{"formula": "germanium vacancy close to the interface between SiO2 and Si0.75Ge0.25(110) strained to the Si lattice constant", "case": "2.9 Å into the Si0.75Ge0.25 from interface 1, at a site bonded to 1 Ge + 3 Si", "xc": "HSE06 hybrid DFT", "remark": "one site in one model; one charge is only metastable; the defect moves or rebonds away from this site; a nearby site is lower; a lower state of another sort isn't counted; not converged with the cell's size; this method missed its lab check; includes rebonding", "defect level above the Si0.75Ge0.25 VBM for a change of charge from +2 to +1 with atoms frozen in the initial-state geometry [eV]": -0.14, "1D configuration coordinate offset ΔQ, charge states +2/+1 [amu^½ Å]": 13.0}